[HSE06] zinc-blende GaP (F-43m), interstitial Al, in the lowest form on its migration path (remark: not checked against measurements): Ω_rel for q = +3 with EF at the valence-band maximum = 22.6 Å3, relaxation volume in charge state +3 with the Fermi level at the conduction band minimum = 13.0 Å3
[HSE06 on r2SCAN geometries] amorphous multicomponent oxide with In, Ga and Zn cations in a mole ratio of 1:3:2, Ga atom (bonded to 4 O; 3.95 Å from the defect) at an O vacancy (charge 0; the missing O was bonded to 2 In and 1 Ga; nearest metals Ga at 1.6 Å, In at 1.7 Å, In at 2.2 Å, Zn at 2.7 Å and Ga at 2.7 Å) (remark: such values missed their lab check; a learned potential made the glass): ⁷¹Ga NMR quadrupolar coupling parameter C_Q = 18.8 MHz
[HSE06] an O vacancy in amorphous InGaZnO4 of low density (5.24 g/cm³), 168-atom sample no. 7, Fermi level at the conduction band minimum, against ½O2 (remark: a learned potential made the glass; not checked against measurements): formation energy E^f[X^q] of the lowest-energy site, q = +2 = 2.49 eV, formation energy E^f[X^q] of the lowest-energy site, q = 0 = 2.15 eV
[CCSD(T)//ωB97X-D3(BJ)] AsH3⁺ + InCl2 + 2e⁻ fragmentation channel of gas-phase InCl2(AsH3) under electron impact (remark: not checked against measurements): reaction threshold energy from thermochemistry at 0 K = 10.03 eV
[LAK on r2SCAN geometries] amorphous ternary oxide containing gallium and zinc in a mole ratio of 1 to 2, Ga atom (bonded to 4 O; 2.29 Å from the defect) at interstitial H (charge -1; as a hydroxyl; nearest metals Ga at 2.3 Å, Zn at 2.4 Å, Ga at 2.7 Å, Ga at 2.8 Å and Zn at 2.9 Å) (remark: such values missed their lab check; a learned potential made the glass; metals trap two of the electrons, and in HSE06 such forms are almost never as stable as charge +1): ⁷¹Ga NMR quadrupolar coupling parameter C_Q = 21.3 MHz
[transition-state theory on optB88-vdW//r2SCAN+rVV10] HfO2 (amorphous, 6.7 surface F per nm²), butanethiol adsorbed, 1.19 nm² cell (remark: not checked against measurements; includes a rearrangement of the surface; one patch of a glass that a learned potential made; the slab has a lower form): kB T² d ln k_des/dT for molecular desorption at 250 °C = 1.27 eV, log10 of the molecular desorption rate constant in s⁻¹ at 150 °C = 2.9, log10 of the molecular desorption rate constant in s⁻¹ at 250 °C = 5.8, log10 of the molecular desorption rate constant in s⁻¹ at 350 °C = 7.7, log10 of the molecular desorption rate constant in s⁻¹ at 450 °C = 9.1
[r2SCAN+rVV10] densified vitreous SiO2, one Kr atom, at one cell's lowest site, centred 2.42 Å from the nearest atom of the undisturbed glass, closest contact Kr to O 2.82 Å, at rest (remark: the glass is a bond-switching model): QTAIM charge of Kr = 0.02 e, greatest distance moved by any atom of the glass = 0.41 Å, distortion energy of the glass matrix = 0.28 eV
[ωB97M-V//ωB97X-D3(BJ)] gaseous ReMe4, name: tetramethylrhenium: Re 5d component of the MO hosting the attached electron after geometry relaxation of the anion = 86 %, H 1s component of the MO hosting the attached electron after geometry relaxation of the anion = 12 %, √⟨r²⟩ of the excess-electron orbital at the anion's equilibrium structure = 1.6 Å